According to AM05, Ba3S2Te (space group P-3m1) has a volume per atom of 35.3 Å³ per atom.